With r²SCAN, we obtain for a neutral rhodium monovacancy ($\mathrm{V_{Rh}}$) (site 3 of 4) in Ru$_2$Rh$_9$Pt (#123) (48-atom cell) an average nearest-neighbor outward relaxation at the defect site of -0.036 Å and a greatest distance moved by any host atom of 0.062 Å.

Calculations on a neutral Se vacancy (next to 3 V) in V3FeGaSe8 (R3m) (26-atom cell, from the pure elements) with r²SCAN yield a ΔE$_f$ of 1.94 eV.

With optPBE-vdW, we obtain for iron replacing cobalt ($\mathrm{Fe_{Co}}$) in HCoOCl (#186) (5.56% Fe) a total spin magnetic moment of the cell of 55 μB and a highest spin moment of any atom of 3.678 μB.

With GGA-PBEsol, we obtain for yttrium replacing calcium ($\mathrm{Y_{Ca}}$) in CaBiO$_2$I (#107) (1 in 5) a substitutional energy of -0.37 eV.

With HSEsol, we obtain for the (100) surface of Pd8SbP2 (C2/m) (10.6 Å film) (remark: doubtful) an electronic density of states near the Fermi level (within about 0.2 eV) of 0.256 states/eV per atom.

Calculations on a neutral C vacancy (next to 3 Mo and 3 Ta) in Ta3MoC2 (P3m1) (24-atom cell, from the pure elements) with PET-OMat-S (machine-learned potential) yield a ΔE$_f$ of 2.07 eV.

With GGA-PBEsol, we obtain for La$_3$Ag$_2$Al$_4$ (#12) an electronic density of states near the Fermi level (within about 0.2 eV) of 0.679 states/eV per atom.

Calculations on NaLiH2Se2 (Pnn2) with GGA-PBEsol yield a mean bond length at the Na site for 4-fold coordination of 2.780 Å.